DFT results

r²SCAN+rVV10 run on α-In2Se3-type monolayer of Ga2S2Se (S-Ga-S-Ga-Se from the bottom), relaxed from a polar starting structure with the fourfold-coordinated metal at the bottom and the sixfold-coordinated one on top (remark: not checked against measurements) finished: minimum Ga–S distance for 4-fold coordinated Ga = 2.19 Å, maximum Ga–S bond length for Ga with coordination number 4 = 2.34 Å, Ga–Se distance, CN(Ga) = 6 = 2.46 Å, Ga–S distance, CN(Ga) = 6 = 2.60 Å